Q: What does DFT-PBE give for a slab model of the (010) surface of ordered W₀.₅Mo₀.₅Si₂ (thickness ≈ 8 Å, indexed as {001} in the underlying tetragonal cell, As substituted for the outermost Si)?
A: The work function φ is 4.79 eV.